Simulation summary

We ran r²SCAN on F substituting for O in a stack of orthorhombic Hf0.5Zr0.5O2 sandwiched between TiN(111) electrodes (at interface 2, 1.4 Å away from the last atomic plane of the electrode, bonded to 2×Hf and 3×Ti, 6.3×10¹³ cm⁻²) (remark: one site in one model; the defect moves or rebonds away from this site; the oxide holds a little charge at the Fermi level; only its sign was checked against measurements) and found that its change in the barrier to electrons at the gate electrode (positive when the effective work function goes up) is -0.01 eV.
When interstitial O in a stack of amorphous HfO2 between TaN(001) electrodes (3.3 Å inside the electrode from interface 1, 8.0×10¹³ per cm²) is calculated with r²SCAN (remark: one site in one model; includes a wider rearrangement of the stack; only its sign was checked against measurements), the change in the barrier to electrons at the gate electrode (positive when the effective work function goes up) is 0.05 eV.
When Al substituting for N in a TiN(111)/monoclinic HfO2(001)/TiN(111) stack (outermost electrode layer at interface 1, site coordinated by 6 Ti, 6.3×10¹³ cm⁻²) is calculated with r²SCAN (remark: one site in one model; the defect moves or rebonds away from this site; only its sign was checked against measurements), the change in the barrier to electrons at the gate electrode (positive when the effective work function goes up) is 0.04 eV.
We ran r²SCAN on an N vacancy in a stack of monoclinic ZrO2(010) between TiN(001) electrodes with 5.5 more O per nm² (in the electrode, 4.3 Å from interface 1, coordinated by 6 Ti, 9.2×10¹³ cm⁻²) (remark: one site in one model; only its sign was checked against measurements) and found that its change in the barrier to electrons at the gate electrode (positive when the effective work function goes up) is 0.02 eV.
When an interstitial H atom in a stack of amorphous HfO2 between two W(110) electrodes, with 6.2 excess O atoms per nm² (interface 1, 3.8 Å on the electrode side, density per area 8.8×10¹³ cm⁻²) is calculated with HSE (remark: one site in one model; only its sign was checked against measurements), the change in the barrier to electrons at the gate electrode (positive when the effective work function goes up) is 0.00 eV.